Calculated properties

Compound, Symmetry, Case, Functional, Average DOS within approximately ±0.4 eV of the Fermi level [states/eV per atom]
HfZrSbAs, P-3m1, "substitutional phosphorus on the arsenic site (PAs) (next to 6 Zr), 1 in 8", DFT (LDA), 0.314